Formula  Space group  Case  Method  Remark  Result
nickel (Ni)  Fm-3m  unsupported (100) film with a thickness of 0.52 nm, made, 3-monolayer film, J ∥ [011], 300 K  r2SCAN on rescaled PBEsol geometries  not checked against measurements  ballistic conductance per unit width G/W 11.6 G₀/nm; Sharvin conductance per unit area 1.72 ×10¹⁵ S/m²; ratio of ballistic conductance per cross-sectional area to that of the bulk 1.01; σ/σ_bulk (same constant τ) 0.967; majority-spin fraction of the ballistic conductance 34 %
Hf grain-boundary diffusion in fcc Rh along the Σ5 (210)[001] symmetric tilt boundary  -  -  RPBE  the same calculation in r2SCAN missed its lab check  total activation energy for diffusion along [1-20] 2.32 eV
single-layer AgAlP2Se6 with the CuInP2S6 structure  -  P↑, relaxed from a polar initial configuration  r2SCAN+rVV10  not checked against measurements; it has no polar well  thickness measured from the bottom atomic plane to the top atomic plane 3.40 Å; V(top vacuum) − V(bottom vacuum) 0.001 V
β-Si3N4(0001) with 6.0 NH2 and 6.0 NH per nm²  -  band of the bend of CH bonded to two C (mixed with the C-C stretch of CH bonded to two C; the highest in wavenumber of 9 such; one mode per cell) at the reacting site after the step N-H* + SiPh(OMe)3 → N-SiPh(OMe)2* + MeOH, 1.5 nm² cell  PBEsol  such values missed their lab check in r2SCAN+rVV10; the product may have lower forms  harmonic frequency 1464 1/cm
amorphous oxide of Ga and Zn in the atomic ratio 2:1  -  O atom (bonded to 1 Ga and 2 Zn; 2.84 Å from the defect) at interstitial H (charge -1; as H on metal; nearest metals Zn at 1.6 Å, Zn at 1.7 Å, Zn at 2.8 Å, Ga at 3.0 Å and Zn at 3.1 Å)  LAK on r2SCAN geometries  such values missed their lab check; a learned potential made the glass; usually not the lowest form at this charge  ¹⁷O quadrupolar coupling constant C_Q 3.93 MHz
ordered GeSe0.75S0.25  P-1  tin replacing sulfur (Sn_S), ordered phase of the alloy  r2SCAN+rVV10  -  nearest-neighbor Sn-Ge distance (charge state -1) 2.68 Å; off-center displacement of Sn (charge state -1) 0.22 Å; nearest-neighbor Sn-Ge distance (charge state -2) 2.67 Å; off-center displacement of Sn (charge state -2) 0.17 Å
amorphous oxide of In and Ga in the atomic ratio 2:1  -  Ga atom (neighbours O at 1.89, 1.89, 1.90 and 2.16 Å; H at 1.69 Å; nearest metal Ga at 3.09 Å; 1.69 Å from the defect) at interstitial H (charge -1; as H on metal; nearest metals Ga at 1.7 Å, In at 2.2 Å, In at 2.8 Å, Ga at 2.9 Å and Ga at 3.1 Å)  r2SCAN  not checked against measurements; a learned potential made the glass; the structure isn't a minimum in HSE06; usually not the lowest form at this charge; without the cell's charged background, about 0.2 eV higher per unit of positive charge; with the core hole its sign may differ  initial-state gallium 1s core-electron binding energy minus its mean value in the film without defects -0.17 eV; defect-induced initial-state shift in the Ga 1s binding energy of the same atom -0.23 eV
carbon (C)  Fd-3m  substitutional nickel (Ni_C), charge 0, spin 1, about C3v symmetry, nucleus: Ni with 4 C at 1.76 to 1.77 Å, part of the defect and with the most spin  DD-PBE0 on HSE06 geometries  -  N↑ − N↓ in the atom's Voronoi cell 0.790 electrons
bare GaAs(110) surface  -  surface As atom (bonded to 3 Ga, and to Si of the adsorbate; 0.3 Å below the adsorbate-free surface's top heavy atom) beside the adsorbed product of the step SiH3(NiPr2) → SiH3* + NiPr2*, areal coverage of 0.74 per square nanometer  PBEsol ΔSCF on r2SCAN+rVV10 geometries  its lab check passed, but had no case like this; its calibration, in a metal, may not carry over; the product may have lower forms  As 3d5/2 core-level binding energy (CLBE, from the surface's pre-adsorption vacuum level, aligned to one measured peak) 46.05 eV
the reaction Al(CH3CH(CH2)CH3)3* → Al(CH3CH(CH2)CH3)2* + CH3CH(CH2)CH3* on Al-terminated RuAl(100) precovered with 6.2 CO per nm²  -  1.61 nm² cell  RPBE//rev-vdW-DF2  the barrier may be far too high, as the path may not begin at the reactant's lowest pose; the layer rearranges into a higher form than its reference, and a lower one may exist; the clean surface was searched harder than the layer; only an estimate, as no saddle converged; it binds differently on the clean surface  coverage-induced shift of the transition-state energy from its clean-surface value, both relative to the gas phase 2.28 eV
layered hexagonal (held flat) GaN with Cr on 8.33% of the cation sites  -  stress-free, one quasi-random Ga44Cr4N48 cell  LDA  not checked against measurements  lattice parameter a 3.298 Å; c-axis lattice parameter 4.587 Å
amorphous SiO2 (1.4 free OH nm⁻²)  -  one impact of a neutral 25 eV Ne atom, 0 K slab, normal-incidence trajectory whose line lies 0.34 Å from O 0.6 Å under the top and 1.46 Å from Si 1.2 Å under the top, taken at the projectile's force maximum  RPBE on r2SCAN geometries  not checked against measurements; one trajectory, not a mean; a learned potential made the glass  potential energy U, with U = 0 for the slab at rest and the projectile infinitely far away 11.79 eV
Ge(100)-(2×1), OH + H on every dimer, non-alternating (all OH on the same side of the dimer row)  -  reaction O-H* + Sn(NMe2)4 → O-Sn(NMe2)3* + HNMe2 (first ligand exchange), surface supercell of 1.28 nm²  ωB97M-V//r2SCAN+rVV10  r2SCAN+rVV10 missed its lab check on barriers  activation barrier relative to the adsorbed state 0.11 eV; transition state energy with respect to the isolated reactants -1.02 eV; barrier for the back reaction of the adsorbed products 0.48 eV; energetic span of the reaction path, desorption included (largest rise from any state to a later one) 0.39 eV
platinum dialuminide (PtAl2)  Fm-3m  unsupported (110) film with a thickness of 0.21 nm, made, 1 monolayer, 300 K, transport along [001]  r2SCAN  not checked against measurements  ballistic Landauer conductance per unit width at μ − E_F = -0.2 eV 2.13 G₀/nm; ballistic Landauer conductance per unit width at μ − E_F = -0.1 eV 2.41 G₀/nm; ballistic Landauer conductance per unit width at μ − E_F = +0.1 eV 2.91 G₀/nm; ballistic Landauer conductance per unit width at μ − E_F = +0.2 eV 3.09 G₀/nm
pyridine adsorbed on fluorinated wurtzite ZnO(0001), with 5.6 bridging F per nm²  -  associative (non-dissociative) adsorption at 0.92 nm⁻²  HSE06-D3//r2SCAN+rVV10  not checked against measurements; the slab has an unscreened polarization field; a bond of the surface opens  E_ads (negative for stable adsorption) -1.50 eV
amorphous In-Zn oxide (In:Zn = 1:2)  -  O atom (bonded to 4 Zn; 3.46 Å from the defect) at an O vacancy with one H 2.4 Å away (charge -1; as H on metal; the missing O was bonded to 2 In and 2 Zn; the metals nearest to the vacant site are In at 1.8 Å, Zn at 2.2 Å, In at 2.4 Å, Zn at 2.4 Å and Zn at 3.5 Å)  r2SCAN  not checked against measurements; a learned potential made the glass; it may ionize in a larger cell; metals trap two of the electrons, and in HSE06 such forms are almost never as stable as charge +1; without the cell's charged background, about 0.2 eV higher per unit of positive charge; with the core hole its sign may differ  initial-state oxygen 1s core-electron binding energy minus its mean value in the film without defects 0.24 eV; defect-induced initial-state shift in the O 1s binding energy of the same atom -0.10 eV
As at the Al site near the cation-terminated In0.5Ga0.5As(001) interface with Al2O3 on top  -  2.1 Å into the amorphous Al2O3 from interface 1, the upper cation-terminated (001) face of In0.5Ga0.5As against Al2O3, at a site bonded to 6 O  HISS  one site in one model; one charge is only metastable; includes a wider rearrangement of the stack; not converged with the cell's size; the same calculation in HSE06 missed its lab check  (+1/0) charge transition level above the VBM of In0.5Ga0.5As -0.94 eV
the reaction N2O* → N2* + O* on Ru(0001) precovered with 0.6 cymene per nm²  -  1.59 nm² cell, cymene: p-cymene  r2SCAN+rVV10//rev-vdW-DF2  the same calculation in rev-vdW-DF2 missed its lab check on clean surfaces' barriers; any barrier to entering the layer is left out  energy of the activated complex relative to the reactant in the gas phase -1.40 eV
a parallel bilayer of WSi2N4 in AbBcBbA BcCaCcB stacking  -  under a vertical pressure of 2 GPa, sites lettered from the bottom, anions in capitals  HSE06-D3(BJ) on r2SCAN+rVV10 geometries  not checked against measurements  change in electrostatic potential from the bottom vacuum to the top vacuum 188.2 mV
wurtzite AlN  P63mc  Ag on Al's site, charge 0, spin 1, about C1 symmetry, nucleus: Al with 4 N at 1.87 to 1.89 Å, 1.87 Å from the atom with the most spin, the higher in axial coupling's size of 2 such  HSE06  the isotropic part lacks core polarization  isotropic ²⁷Al HFCC -10.4 MHz; ²⁷Al anisotropic hyperfine constant b (A∥ = a + 2b) 0.50 MHz
Be-Zr co-doped wurtzite GaN with 25% Be and 25% Zr on the cation sites  -  unstressed single-domain crystal, disorder represented by a single Ga24Be12Zr12N48 quasirandom cell  r2SCAN+rVV10  not checked against measurements  piezoelectric stress constant e33 1.70 C/m²; piezoelectric stress constant e31 -0.34 C/m²; piezoelectric stress constant e15 -0.12 C/m²; clamped-film piezoelectric coefficient e31,f -1.10 C/m²
a 6-layer stack of MoS2 in AbA BcB CaC BcB AbA BcB stacking  -  sites lettered from the bottom, anions in capitals  HSE06 on r2SCAN+rVV10 geometries  not checked against measurements  layer 5 contribution to the CBM (layers counted from the bottom) 100 %; layer 6 contribution to the CBM (layers counted from the bottom) 0.00 %
bare Cu2O(111)  -  reaction ZnEt2 → ZnEt* + Et* (dissociative adsorption), simulation cell of area 1.24 nm²  r2SCAN+rVV10  the reference surface relaxed to a lower form  outward dipole moment change of the cell, from the pre-step surface to the adsorbed products 0.49 e Å
interstitial H in amorphous In-Sn oxide (In:Sn = 9:1)  -  153-atom sample no. 6  r2SCAN  a learned potential made the glass; the activation energy is too high, to judge by measurements on In-Ga-Zn oxides  long-range migration barrier from the lowest-energy site, charge state +1 1.41 eV
H interstitial in amorphous In-Si-Zn-O (In:Si:Zn = 3:1:2)  -  number of atoms: 145, sample index: 5  DD-PBE0  a learned potential made the glass; the activation energy is too high, to judge by measurements on In-Ga-Zn oxides  long-range migration barrier from the lowest-energy site, charge state +1 1.32 eV
cubic boron arsenide  -  germanium replacing boron (Ge_B), total spin moment of 0 μB in the +1 charge state and 1 μB in the 0 charge state  HISS  -  mass-weighted lattice relaxation ΔQ between the +1 and 0 charge states 0.35 amu^½ Å; largest shift in atomic position between the relaxed +1 and 0 charge states 0.02 Å
amorphous mixed oxide of indium, gallium and zinc in the atomic proportions 2:1:3  -  O atom (bonded to 3 In and 1 Zn; 2.94 Å from the defect) at interstitial H (charge -1; as H on metal; nearest metals In at 1.8 Å, Zn at 2.4 Å, Zn at 2.5 Å, In at 2.8 Å and Zn at 3.0 Å)  HSE06 on r2SCAN geometries  such values missed their lab check; a learned potential made the glass; usually not the lowest form at this charge  ¹⁷O quadrupolar coupling constant C_Q 3.44 MHz
Al2O3/In-terminated InP(001)  -  P atom (bonded to 1 P at 2.36 Å and 3 In at 2.46 to 2.57 Å; bonded to the added P; 2.2 Å into the InP from the interface) at P on In's site (charge 0; 0.4 Å into the InP from the interface) in a stack  HSE06 ΔSCF  atoms' shifts narrowly missed their lab check; one small model of the interface; this charge may be bound only by the small cell  E_B(P 2p, with defect) − E_B(P 2p, same atom without defect) 0.08 eV
neutral aqueous hydrolysis of ScCl2(H2O)–NHSc(OH)2(H2O) (a cluster mimicking ScN) at the Sc–N bond  -  +3 explicit H2O, pure H2O, hydrolysis  PBE0-D3(BJ)/SMD//B3LYP-D4  this method missed its lab check; the change with temperature is unreliable; the metal has fewer neighbors than in many solids, so may react far more easily than its film; the metal may hold too few waters; ωB97M-V's barriers on metals are below measured ones; forms with a further bridge, which can be much lower, were left out  common logarithm of the transition-state theory (TST) rate per bond per second in pure water at 80 °C 4.0; common logarithm of the transition-state theory (TST) rate per bond per second in pure water at 160 °C 5.5
atomic oxygen incorporated interstitially just below the Si-terminated (021) facet of ZrSi2  -  axis convention c < a < b, Γ_O = 1.6 nm⁻², preferred site between 2.58 and 5.16 Å deep  rev-vdW-DF2  -  frozen-host frequency of the lowest-lying of the three vibrational modes of the oxygen atom 216 1/cm; O vib. freq. (fixed host, 2nd highest of 3 modes) 433 1/cm; highest of the three O normal-mode frequencies in a rigid host 725 1/cm
hydroxylated monoclinic ZrO2(-111), with 4.5 bridging OH per nm²  -  surface Zr atom (bonded to 7 O, and to O of the adsorbate; 1.2 Å below the adsorbate-free surface's top heavy atom) beside intact adsorbed CoCp(CO)2, coverage 0.75 per nm²  r2SCAN ΔSCF on r2SCAN+rVV10 geometries  its lab check passed, but had no case like this; less sure, as electrons probably drifted into a level that the hole pulls down; less sure for a transition metal in a compound  ΔE_B(Zr 3d5/2) relative to the substrate line 0.49 eV; Zr 3d5/2 final-state shift vs. the substrate line 0.01 eV
m-hafnium oxide  -  fluorine-magnesium pair (F_O–Mg_Hf), charge state 0, total spin 1/2, O site with CN = 3 (avg. O–Hf 2.08 Å), point group ≈ C1  PBEsol on HSE06 geometries  this charge is never the stable one  total spin population on the F atoms 0.00 electrons; total spin population on the Hf atoms -0.03 electrons; total spin population on the Mg atoms 0.00 electrons; total spin population on the O atoms 1.03 electrons